We ran r²SCAN+U on Zn3FeO4 (space group Pmn21) and found that its atomic volume is 12.0 A^3/atom.

When TaFe₂As₃ (space group Pmc2₁, #26) is calculated with r²SCAN+rVV10, the atomic volume is 15.1 A^3/atom.